With r2SCAN meta-GGA, we obtain for TaNbN2 (P4/mmm) a bulk resistivity × MFP, c direction of 5.164 10⁻¹⁶ Ω m².
Calculations on Li3Ag (Pm-3m) with DFT (PBEsol) (remark: doubtful: the cell and its end members may not have kept one structure) yield a mixing energy relative to Li and Ag in the Fm-3m structure of -107.7 meV/atom.
With PET-OMAD-S (machine-learned potential), we obtain for Mg3BiSb (C2/m) a mixing enthalpy with respect to P-3m1 Mg3Sb2 and P-3m1 Mg3Bi2 of 3.999 meV/atom.
As measured, GeTe (R3m) at ambient pressure has a bulk modulus of 49.9 GPa. With DFT (PBEsol), we obtain for alpha-GeTe (R3m) (at 4.5 GPa) a bulk modulus of 68 GPa.
Calculations on TaNb2 (I4/mmm) with r2SCAN meta-GGA yield a density of states within about 0.2 eV of the Fermi energy of 1.335 states/eV per atom, a mean Fermi velocity ⟨vF⟩ of 5.053 10⁵ m/s, a Hill shear modulus of 43.03 GPa, a Hill-averaged Young's modulus of 119.8 GPa, a C11 of 268.1 GPa and a C12 of 138.2 GPa.
With DFT (PBEsol), we obtain for AlBNP (R3m) (remark: without LO-TO splitting) an ω_max(Γ) of 859 1/cm.
When unstrained AlP (F-43m) is measured, the band gap is 2.45 eV (300 K). With PBE+D3, we obtain for zinc-blende AlP (F-43m) ((001) in-plane biaxial strain of +1.2%) a theoretical band-gap energy of 1.56 eV.
With DFT (PBEsol), we obtain for InGaN2 (R-3m) (-2% biaxial strain in the (0001) plane) a unit cell dimension a of 3.076 Å, a c of 15.61 Å, a D_calc of 8.283 g/cc, an average nearest-neighbor distance ⟨dNN⟩ of 2.165 Å, a shortest Ga–X distance (X in the first shell) of 2.127 Å and a first-shell Ga bond distance (max.) of 2.127 Å.
Experimentally, unstrained K (Im-3m) has a plasma energy of 3.84 eV (300 K, extrapolated from infrared, Drude fit from infrared). Calculations on bcc K (-2% strain applied along the [110] axis) with DFT (PBEsol) yield a density of states within about 0.2 eV of the Fermi energy of 0.740 states/eV per atom, a mean Fermi velocity ⟨vF⟩ of 8.324 10⁵ m/s, a Drude plasma energy ħω_p averaged over directions of 4.215 eV, a directionally averaged resistivity–mean free path product of 21.89 10⁻¹⁶ Ω m², an E(ε) − E(0) of -1.548 meV/atom and a σ (uniaxial, tension positive) of 0.060 GPa.
With DFT (PBEsol), we obtain for CaRu2As2 (I4/mmm) a unit cell dimension a of 4.165 Å, a c of 10.21 Å, a D_calc of 7.348 g/cc and an average nearest-neighbor distance ⟨dNN⟩ of 2.574 Å.
With WC, we obtain for TiTaCu2 (P-6m2) (remark: doubtful) a mean Fermi velocity ⟨vF⟩ of 2.522 10⁵ m/s.
With PET-OMAD-S (machine-learned potential), we obtain for Pb2ZnTe3 (P-3m1) (remark: without LO-TO splitting) an ω_max(Γ) of 126 1/cm.